r²SCAN ΔSCF on r²SCAN+rVV10 geometries predicts that a surface Cu atom (bonded to O, and to Cl of the adsorbate; 0.8 Å below the adsorbate-free surface's top heavy atom; one of 2 alike) beside reacted Si2Cl6 (split into Cl4Si2 (on Cu and O) and 2 × Cl (on Cu)) on clean Cu2O(111) (coverage 0.81 × 10¹⁴ cm⁻²) (remark: its lab check passed, but had no case like this; another termination may be more stable; the surface is metastable, as it has a lower form; other products may be lower; less sure for a transition metal in a compound) has a Cu 2p3/2 chemical shift referenced to the substrate's own Cu 2p3/2 line of 0.09 eV, a ΔBE_initial(Cu 2p3/2) vs. substrate peak of -0.22 eV and a core-hole screening contribution to the Cu 2p3/2 BE shift relative to the substrate signal of 0.31 eV.